Calculated properties

Crystal & Space group & System & Method & Shortest interatomic distance d(Si–Sb) at the highest stress for pairs that were neighbours before straining [Å] & Maximum Si–Sb bond length at peak stress (bonds as defined in the unstrained crystal) [Å] & d$_{min}$(Si–Si) at peak stress (neighbor pairs of the unstrained lattice) [Å] & d$_{max}$(Si–Si) at peak stress over the neighbour pairs of the undeformed lattice [Å] \\
\hline
Si & Fd-3m & ordered alloy with Sb on 1 of 16 Si sites, neutral Si15Sb cell of symmetry F-43m, in shear on (111) along [11-2], other stresses relaxed & DFT (r2SCAN) & 2.57 & 2.68 & 2.33 & 2.48 \\